| compound | symmetry | method | remark | alloy formation enthalpy from the P-4m2 parent compounds Zr5Pt3 and Zr5Ni3 [meV atom⁻¹] |
|---|---|---|---|---|
| Pt2NiZr5 | P-4m2, tetragonal | vdW-DF3-opt1 | doubtful: it includes the strain energy of another functional's geometry | -11.80 |